With PBE, we obtain for Ag₃Cu₃Sn₂ (Pm) a min. Cu–1NN distance of 2.618 Å and a d_max from Cu to its first coordination shell of 3.290 Å.

With r2SCAN, we obtain for Cu₂ScAlO₄ (C2/m) a min. Cu–1NN distance of 1.844 Å and a d_max from Cu to its first coordination shell of 1.847 Å.

With r2SCAN, we obtain for Ag3Cu2NiSn2 (Pmm2) (-1.5% biaxial strain in the (001) plane) (remark: doubtful) a min. Cu–1NN distance of 2.637 Å and a d_max from Cu to its first coordination shell of 3.118 Å.

With PBEsol, we obtain for YCuOS (Pmm2) (at 10 GPa) (remark: doubtful) a min. Cu–1NN distance of 2.023 Å.

With PBEsol, we obtain for AgCu₃As₄S₄ (Pm) a min. Cu–1NN distance of 2.254 Å and a d_max from Cu to its first coordination shell of 2.396 Å.

With PBEsol, we obtain for Ag2CuO3 (C2/c) a min. Cu–1NN distance of 1.895 Å and a d_max from Cu to its first coordination shell of 1.914 Å.

Calculations on Mn₃NiCu₂Al₆ (P2/m) with PBE yield a min. Cu–1NN distance of 2.583 Å and a d_max from Cu to its first coordination shell of 2.821 Å.

Calculations on ScCu₃In₂O₆ (C2/m) with PBEsol yield a min. Cu–1NN distance of 1.817 Å and a d_max from Cu to its first coordination shell of 1.827 Å.

Calculations on CoCu (C2/m) with PBE yield a min. Cu–1NN distance of 2.458 Å and a d_max from Cu to its first coordination shell of 2.642 Å.